Computed values

Au2GaMg (Fm-3m), +2.4% biaxial strain in the (001) plane by mBEEF (remark: doubtful: the k-mesh, or the interpolation on it, may be too coarse) => strain energy per atom 0.570 meV/atom, mean in-plane stress σ_∥ (positive = tensile) -0.530 GPa